Calculated properties

compound & system & functional & remark & result \\
\hline
gaseous SiClBr3 & name: tribromochlorosilane & ωB97M-V without VV10//ωB97X-D3(BJ) & - & dipole moment 0.13 D; mean static electronic polarizability 14.9 Å³ \\
gaseous MnH(CO)5 & name: pentacarbonylhydridomanganese & ωB97M-V without VV10//ωB97X-D3(BJ) & not checked against measurements & mean static electronic polarizability 15.2 Å³ \\
Sn-doped polar orthorhombic HfO$_2$ (Pca2₁) with Sn on 3.12% of cation sites & zero stress, single Hf$_{31}$SnO$_{64}$ SQS, single domain, axis 1 ∥ long axis, axis 3 ∥ P (fluorite reference) & GGA-PBEsol & not checked against measurements & piezoelectric constant e33 -1.43 C/m²; piezoelectric constant e31 -1.72 C/m²; piezoelectric constant e32 -1.44 C/m²; piezoelectric constant e15 -0.26 C/m²; piezoelectric constant e24 0.64 C/m² \\
gaseous Si(SH)3⁺ & singlet, cation of: tris(sulfanyl)silicon & ωB97X-D3(BJ) & - & Si-S distance (center to ligand) 2.044 Å; S-Si-S angle 120 degrees \\
amorphous InGaZnO4 (cooled at 270 K/ps) & Zn atom (bonded to 4 O at 1.93 to 2.00 Å), defect-free, quenched sample 8 & LAK on r²SCAN geometries & such values missed their lab check; a learned potential made the glass & quadrupole coupling C_Q of ⁶⁷Zn 34.4 MHz \\
N$_2$H$_4$(ads) on β-Si$_3$N$_4$(0001), surface termination 6.0 NH$_2$/nm² + 6.0 NH/nm² & adsorbed without dissociation, 0.67/nm² & r²SCAN+rVV10 & - & net Bader charge on the adsorbate -0.04 e; vacuum level shift on adsorption 0.34 eV \\
CH$_3$NH$_2$* → CH$_3$NH* + H* on the Si-terminated tetragonal WSi$_2$(112) surface & - & rev-vdW-DF2 & - & N-H distance in the transition state (breaking bond) 1.50 Å; magnitude of the transition state's imaginary frequency (rigid slab) 1147 cm-1; net Bader charge on the adsorbate in the transition state -0.59 e; zero-point correction to the forward barrier -0.22 eV \\
amorphous Ta$_2$O$_5$ surface with an OH density of 4.7 nm⁻² & reaction O-H* + Ru(tmm)(CO)3 → O-Ru(CO)3(tmm·H)* (Ru(tmm)(CO)3 = tricarbonyl(trimethylenemethane)ruthenium) at a full inhibitor layer of acetylacetone (enol) (bound by Hacac + OH* → C5H7O2* + H2O; 3.1 per nm²), A = 1.27 nm², P = 10 Pa & transition-state theory on optB88-vdW//r²SCAN+rVV10 & not checked against measurements; one patch of a glass that a learned potential made; the product can fall back, so it assumes a further step that takes 1 s; the slab has a lower form; with estimated vibrations & log10 of the net rate per site in s⁻¹, ignoring competing reactions (150 °C) -13.6; log10 of the net rate per site in s⁻¹, ignoring competing reactions (250 °C) -13.7; log10 of the net rate per site in s⁻¹, ignoring competing reactions (350 °C) -13.8 \\